When a Ga atom (bonded to 4 O; 3.66 Å from the defect) (the lower in coupling of 2 such) at an O vacancy holding one H (charge +1; as H on metal; the missing O was bonded to 3 Ga and 1 Zn; nearest metals Ga at 2.1 Å, Zn at 2.2 Å, Ga at 2.4 Å, Ga at 2.5 Å and Ga at 3.1 Å) in a-InGaZnO4 (low density, 5.53 g/cc) is calculated with LAK on r²SCAN geometries (remark: such values missed their lab check; a learned potential made the glass; the structure isn't a minimum in HSE06), the ⁷¹Ga NMR quadrupolar coupling parameter C_Q is -27.2 MHz.